Calculated properties

adsorbed HI + adsorbed Br → adsorbed HBr + adsorbed I over Mo(110) was studied in RPBE//rev-vdW-DF2, where its activation barrier from the separately adsorbed reactants equals 0.24 eV. the surface step CH₃C(CH₂)(O)C(CH₂)CH₂* + O* → CH₃C(CH₂)(O)C(CH)CH₂* + OH* on the (101̄1) face of ruthenium was studied in RPBE//rev-vdW-DF2, where its activation barrier from the separately adsorbed reactants equals 1.64 eV.